DFT results

Formula & Space group & Case & Theory & Density of states within about 0.2 eV of the Fermi level [states/eV per atom] & Largest spin moment on one atom [μB] \\
\hline
CoIn2 & Fddd & (100) surface, 3.9 Å film & DFT-HSE06 & 0.314 & 1.900 \\